Computed values

We ran r2SCAN+rVV10 on the etch step *Ta + *OH + HF(g) + NH3(g) → *Ta-F + H2O(g) + NH3(g) (HF turning OH into H2O, with NH3 as the proton's relay) on amorphous Ta2O5 with 4.7 OH per nm² (at a site with one Ta that starts bonded to O at 1.88, O at 1.89, O at 1.90, O at 1.91 and O at 2.05 Å, 1.27 nm² cell) (remark: one patch of a glass that a learned potential made; the saddle covers only a later part of the step; the surface is metastable, as it has a lower form) and found that its Ta-F distance at the transition state (a bond that the reaction forms) is 1.92 Å, its N-H distance at the transition state (a bond that the reaction forms) is 1.02 Å, its O-H distance at the transition state (a bond that the reaction forms) is 1.28 Å, its fluorine–hydrogen separation in the transition state for the bond that breaks is 2.29 angstrom, its nitrogen–hydrogen separation in the transition state for the bond that breaks is 1.23 angstrom and its oxygen–tantalum separation in the transition state for the bond that breaks is 2.11 angstrom.